compound	theory	remark	thermochemical reaction threshold ΔE(0 K) [eV]
dissociative attachment process e + ZnFBr → Br⁻ + ZnF in the gas phase	B2GP-PLYP-D3(BJ)//ωB97X-D3(BJ)	not checked against measurements	0.55
Cl⁻ + NCl⁺ ion-pair channel of gas-phase NCl₂ under electron impact	PBE0-D3(BJ)//ωB97X-D3(BJ)	not checked against measurements	9.48
reaction Zr(SiH₃)₄(g) + e⁻ → Zr(SiH₃)₃⁻(g) + SiH₃(g)	ωB97M-V//ωB97X-D3(BJ)	not checked against measurements	0.19
the gas-phase dissociative electron attachment e⁻ + InCl(OiPr) → InCl + OiPr⁻	PBE0-D3(BJ)//ωB97X-D3(BJ)	not checked against measurements	-0.53
gas-phase dissociative ionization e⁻ + TaCl3(OtBu) → TaCl3⁺ + OtBu + 2 e⁻	B2GP-PLYP-D3(BJ)//ωB97X-D3(BJ)	not checked against measurements	12.39
dissociative attachment process e + ICl₂ → Cl⁻ + ICl in the gas phase	PBE0-D3(BJ)//ωB97X-D3(BJ)	not checked against measurements	-2.42
Nb(OH)⁻ formation by electron attachment to gas-phase NbO(OH) with loss of a neutral oxygen atom	r2SCAN-D4//ωB97X-D3(BJ)	not checked against measurements	7.00
gas-phase dissociative ionization e⁻ + GeH2(NMe2)2 → GeH(NMe2)2 + H⁺ + 2 e⁻	PBE0-D3(BJ)//ωB97X-D3(BJ)	not checked against measurements	16.89
H⁻ + Mn(CO)₄⁺ ion-pair channel of gas-phase MnH(CO)₄ under electron impact	B2GP-PLYP-D3(BJ)//ωB97X-D3(BJ)	not checked against measurements; a ground state's spin is unsure	10.25
gas-phase ion-pair formation e⁻ + CrO2H(OiPr) → Cr(O)H(OiPr)⁺ + O⁻ + e⁻	B2GP-PLYP-D3(BJ)//ωB97X-D3(BJ)	not checked against measurements; the double hybrid and the other functionals disagree; spin-contaminated	14.08
reaction TiCl₂(OH)₂(g) + e⁻ → TiCl₂(OH)⁻(g) + OH(g)	PBE0-D3(BJ)//ωB97X-D3(BJ)	not checked against measurements; a structure keeps a stray imaginary mode	2.91
the gas-phase dissociative ionization e⁻ + SiHBr → SiH + Br⁺ + 2 e⁻	B2GP-PLYP-D3(BJ)//ωB97X-D3(BJ)	not checked against measurements	15.37
the gas-phase dissociative ionization e⁻ + OsO2Cl → OsOCl⁺ + O + 2 e⁻	B2GP-PLYP-D3(BJ)//ωB97X-D3(BJ)	not checked against measurements; a ground state's spin is unsure	15.55
gas-phase dissociative ionization e⁻ + PH(iPr) → PH + iPr⁺ + 2 e⁻	CCSD(T)//ωB97X-D3(BJ)	not checked against measurements	10.05
the gas-phase dissociative electron attachment e⁻ + CrS2 → CrS⁻ + S	B2GP-PLYP-D3(BJ)//ωB97X-D3(BJ)	not checked against measurements; an electronic state is unsure	1.07
Cl⁻ + CI₂⁺ ion-pair channel of gas-phase CClI₂ under electron impact	r2SCAN-D4//ωB97X-D3(BJ)	not checked against measurements	7.59